Simulation summary

the gas-phase reaction AlMe2(iPr) → AlHMe2 + propene by ωB97M-V//PBE0-D3(BJ) (remark: not checked against measurements) -> ΔH_298K for the reaction 99.7 kJ mol⁻¹, ΔGr at 298 K and 1 bar 55 kJ mol⁻¹, ΔGr at 500 K and 1 bar 22 kJ mol⁻¹, ΔGr at 700 K and 1 bar -9 kJ mol⁻¹
gas-phase oxidative addition of NH3 to Pt(CH3)2(CO) to form PtH(CH3)2(NH2)(CO) by ωB97M-V//ωB97X-D3(BJ) (remark: this method missed its lab check on transition metals' reaction enthalpies; a species has a lower, rearranged form) -> 298 K reaction enthalpy 47.6 kJ mol⁻¹, Gibbs free energy of reaction at 100 °C and 1 bar 105.3 kJ mol⁻¹, Gibbs free energy of reaction at 200 °C and 1 bar 120.6 kJ mol⁻¹, Gibbs free energy of reaction at 300 °C and 1 bar 135.6 kJ mol⁻¹, Gibbs free energy of reaction at 400 °C and 1 bar 150.4 kJ mol⁻¹
the gas-phase reaction Ti(OMe)4 + H2 → TiH(OMe)3 + MeOH by CCSD(T)//PBE0-D3(BJ) (remark: not checked against measurements) -> ΔH_298K for the reaction 137.7 kJ mol⁻¹
gas-phase reaction ZnH2 + HF → ZnHF + H2 by CCSD(T)//PBE0-D3(BJ) (remark: not checked against measurements) -> ΔH_298K for the reaction -73.3 kJ mol⁻¹